{"formula": "CaCuSb", "sg": "#194", "xc": "AM05", "E_form [eV atom⁻¹]": -0.64}